DFT results

ordered Cs0.5Rb0.5SrCl3 (Amm2, no. 38), +1% equibiaxial strain in (001), other strain components zero; GGA-PBE; energy relative to the unstrained cell 0.048 meV/atom; mean in-plane stress, positive in tension 0.436 GPa